Computed values

Crystal  Space group  Functional  Bulk modulus [GPa]
LiNb8O10  I41/amd, #141  DFT-r2SCAN  172
PbLa2O5  Pnma  DFT-r2SCAN  110
ordered Ba0.5Ca0.5Tl3  P4/mmm, #123  DFT-r2SCAN  33
AcTe3  Cmcm, #63  r²SCAN+rVV10  40
Zn3GeAs2Se2  P-4m2, #115  r²SCAN+rVV10  70
MgHf2N3  P-3m1, #164  DFT-r2SCAN  220
GaCrVO4Br  C2/m, #12  r²SCAN+U  92
AgGaAl  P3m1, #156  DFT-r2SCAN  90
Sr2LaTi3O9  P-3c1  DFT-r2SCAN  189
VCrAlGe  F-43m, #216  DFT-r2SCAN  107
ordered ScGa0.5Al2.5  P4/mmm, #123  DFT-r2SCAN  93
Cs2TeSe2  Cmc21  r²SCAN+rVV10  16
Mg3InN  Pm-3m  DFT-r2SCAN  77
NaCaIn2S4  Imma, #74  DFT-r2SCAN  53
Bi2O2S (bismuth oxysulfide)  Pnnm, #58  DFT-r2SCAN  57
Ag3PSe4  C2, #5  r²SCAN+rVV10  43